Within r²SCAN, Li on In's site in InAl7N8 (Cm) (an ordered alloy) (remark: this charge state isn't settled) is found to have a Bader charge of the Li atom (defect charge +3) of 0.87 e and a Bader charge of the Li atom (defect charge -2) of 0.87 e.
A Li-on-Al substitution (LiAl) in Al1 Ga1 Sb2 (No. 115) (ordered alloy) was studied in r²SCAN+rVV10, where its Bader charge of the Li atom (defect charge -2) equals 0.83 e.